Calculations on cristobalite-type PNO in I2$_{1}$2$_{1}$2$_{1}$ (+1.6% axial strain along [100] at fixed cross-section) with PET-OMat-S (machine-learned potential) yield a strain energy E$_{s}$ of 1.252 meV/atom and a uniaxial tensile stress (negative in compression) of 1.930 GPa. With r²SCAN, we obtain for cubic BAs in F$\bar{4}$3m (uniaxially strained by +1.6% along [110]) a strain energy E$_{s}$ of 3.339 meV/atom and a uniaxial tensile stress (negative in compression) of 4.882 GPa. With MACE-MPA-0 (machine-learned potential), we obtain for Zn4As2IBr in I-4 (+1.6% biaxial strain in the (100) plane) a strain energy E$_{s}$ of 1.380 meV/atom and an average in-plane stress (σ$_{xx}$ + σ$_{yy}$)/2 (tensile > 0) of 0.483 GPa. With PET-OMat-S (machine-learned potential), we obtain for Cd$_{3}$HgS$_{2}$Se$_{2}$ in R3m (shear strain of +3.38% between the [0001] and [11$\bar{2}$0] directions) a strain energy E$_{s}$ of 1.321 meV/atom and a shear component of the stress tensor of 0.456 GPa. Calculations on C15 NbCr$_{2}$ in Fd$\bar{3}$m (uniaxially strained by +2.4% along [110]) with PET-OMat-S (machine-learned potential) yield a strain energy E$_{s}$ of 3.998 meV/atom and a uniaxial tensile stress (negative in compression) of 3.895 GPa. Calculations on wurtzite ZnSe (uniaxially strained by +3% along [1$\bar{1}$00]) with r²SCAN yield a strain energy E$_{s}$ of 5.036 meV/atom and a uniaxial tensile stress (negative in compression) of 2.392 GPa. Calculations on LaAlSeS in Pm (+0.8% (001) biaxial strain) with LDA yield a strain energy E$_{s}$ of 1.211 meV/atom and an average in-plane stress (σ$_{xx}$ + σ$_{yy}$)/2 (tensile > 0) of 1.071 GPa. Calculations on Rh$_{6}$CuNiAl$_{4}$ in I4/mmm (-0.75% (100) biaxial strain) with PET-OMat-S (machine-learned potential) yield a strain energy E$_{s}$ of 1.776 meV/atom and an average in-plane stress (σ$_{xx}$ + σ$_{yy}$)/2 (tensile > 0) of -2.878 GPa. With LAK, we obtain for KMg$_{4}$SbBi$_{2}$ in P4/mmm (+2.4% axial strain along [001] at fixed cross-section) a strain energy E$_{s}$ of 1.952 meV/atom and a uniaxial tensile stress (negative in compression) of 0.816 GPa. Calculations on HfNi5 in Cmmm (+1.5% biaxial strain in the (100) plane) with PBEsol yield a strain energy E$_{s}$ of 4.028 meV/atom and an average in-plane stress (σ$_{xx}$ + σ$_{yy}$)/2 (tensile > 0) of 3.361 GPa. Calculations on CaMg$_{2}$CdO$_{4}$ in Cmmm (+1.5% (001) biaxial strain) with PBEsol yield a strain energy E$_{s}$ of 4.346 meV/atom and an average in-plane stress (σ$_{xx}$ + σ$_{yy}$)/2 (tensile > 0) of 3.934 GPa. With rSCAN, we obtain for InTe in Fm-3m (+2.4% biaxial strain in the (111) plane) (remark: doubtful) a strain energy E$_{s}$ of 6.678 meV/atom. Calculations on SrCdBiF in P4/nmm (uniaxially strained by -2% along [110]) with PET-OMat-S (machine-learned potential) yield a strain energy E$_{s}$ of 1.060 meV/atom and a uniaxial tensile stress (negative in compression) of -0.672 GPa. With PET-OMat-S (machine-learned potential), we obtain for GeSi$_{2}$ in P$\bar{3}$m1 (+3% (0001) biaxial strain) a strain energy E$_{s}$ of 21.30 meV/atom and an average in-plane stress (σ$_{xx}$ + σ$_{yy}$)/2 (tensile > 0) of 5.071 GPa. Calculations on In$_{2}$Si$_{2}$S$_{3}$O$_{3}$ in P1 (+2% axial strain along [001] at fixed cross-section) with r²SCAN yield a strain energy E$_{s}$ of 2.624 meV/atom and a uniaxial tensile stress (negative in compression) of 2.404 GPa. Calculations on InGa5Sb6 in R3 (-2% biaxial strain in the (0001) plane) with PBEsol yield a strain energy E$_{s}$ of 8.837 meV/atom and an average in-plane stress (σ$_{xx}$ + σ$_{yy}$)/2 (tensile > 0) of -2.479 GPa. Calculations on α-PbO (-1.5% (110) biaxial strain) with r2SCAN+rVV10 yield a strain energy E$_{s}$ of 2.808 meV/atom and an average in-plane stress (σ$_{xx}$ + σ$_{yy}$)/2 (tensile > 0) of -1.569 GPa. Calculations on Sr$_{4}$CdHgAs$_{4}$ in Cm (+0.5% (001) biaxial strain) with PBEsol yield a strain energy E$_{s}$ of 0.376 meV/atom and an average in-plane stress (σ$_{xx}$ + σ$_{yy}$)/2 (tensile > 0) of 0.430 GPa. Calculations on CdCN$_{2}$ in R$\bar{3}$m (uniaxially strained by -0.75% along [11$\bar{2}$0]) with optB86b-vdW yield a strain energy E$_{s}$ of 0.260 meV/atom and a uniaxial tensile stress (negative in compression) of -0.600 GPa. With r²SCAN, we obtain for ScGa$_{2}$AlN$_{4}$ in P3m1 (-4.5% (0001) biaxial strain) a strain energy E$_{s}$ of 61.75 meV/atom and an average in-plane stress (σ$_{xx}$ + σ$_{yy}$)/2 (tensile > 0) of -19.55 GPa. With PET-MAD-S 1.6 (machine-learned potential), we obtain for GaAl2As3 in I-4m2 (-1% uniaxial strain along [001]) a strain energy E$_{s}$ of 0.497 meV/atom and a uniaxial tensile stress (negative in compression) of -0.695 GPa. With PBEsol, we obtain for Pb$_{3}$SnS$_{4}$ in R$\bar{3}$m (-1.2% (0001) biaxial strain) a strain energy E$_{s}$ of 1.896 meV/atom and an average in-plane stress (σ$_{xx}$ + σ$_{yy}$)/2 (tensile > 0) of -1.012 GPa. Calculations on Na$_{2}$MgHgF$_{6}$ in R3 (uniaxially strained by -1% along [1$\bar{1}$00]) with LDA yield a strain energy E$_{s}$ of 0.232 meV/atom and a uniaxial tensile stress (negative in compression) of -0.588 GPa. With PET-MAD-S 1.6+D3(BJ) (machine-learned potential), we obtain for YGaF$_{6}$ in Fm$\bar{3}$m (-1% (001) biaxial strain) a strain energy E$_{s}$ of 2.832 meV/atom and an average in-plane stress (σ$_{xx}$ + σ$_{yy}$)/2 (tensile > 0) of -2.775 GPa. Calculations on lonsdaleite Ge (uniaxially strained by +1.5% along [1$\bar{1}$00]) with GFN1-xTB (tight binding) yield a strain energy E$_{s}$ of 1.504 meV/atom and a uniaxial tensile stress (negative in compression) of 1.346 GPa. With PET-OMat-S (machine-learned potential), we obtain for InS in Pnnm (+1% biaxial strain in the (100) plane, other dimensions held) (remark: doubtful: a control may not isolate what it is meant to, or may not be quite as described) a strain energy E$_{s}$ of 0.904 meV/atom and an average in-plane stress (σ$_{xx}$ + σ$_{yy}$)/2 (tensile > 0) of 0.604 GPa. Calculations on Mg$_{2}$HgZnTe$_{4}$ in Pmm2 (+0.8% (100) biaxial strain) with r²SCAN yield a strain energy E$_{s}$ of 0.948 meV/atom and an average in-plane stress (σ$_{xx}$ + σ$_{yy}$)/2 (tensile > 0) of 0.574 GPa. Calculations on GeSi$_{6}$C in P3m1 (+0.5% (0001) biaxial strain) with PET-MAD-S 1.6 (machine-learned potential) yield a strain energy E$_{s}$ of 0.588 meV/atom and an average in-plane stress (σ$_{xx}$ + σ$_{yy}$)/2 (tensile > 0) of 1.044 GPa. Calculations on Sc2S2Te in Immm (+1.5% biaxial strain in the (100) plane) with PBEsol yield a strain energy E$_{s}$ of 4.138 meV/atom and an average in-plane stress (σ$_{xx}$ + σ$_{yy}$)/2 (tensile > 0) of 1.780 GPa. With rVV10, we obtain for Ba$_{3}$CaTa$_{2}$O$_{9}$ in P$\bar{3}$m1 (shear strain of +4.5% between the [1$\bar{1}$00] and [11$\bar{2}$0] directions) a strain energy E$_{s}$ of 7.533 meV/atom and a shear component of the stress tensor of 3.547 GPa. Calculations on 2H-WS2 in P63/mmc (-0.75% biaxial strain in the (0001) plane) with r2SCAN+rVV10 yield a strain energy E$_{s}$ of 2.088 meV/atom and an average in-plane stress (σ$_{xx}$ + σ$_{yy}$)/2 (tensile > 0) of -2.418 GPa. Calculations on GaAl$_{2}$P$_{3}$ in P3m1 (uniaxially strained by -1.6% along [0001]) with PET-OMAD-S+D3(BJ) (machine-learned potential) yield a strain energy E$_{s}$ of 2.210 meV/atom and a uniaxial tensile stress (negative in compression) of -2.234 GPa.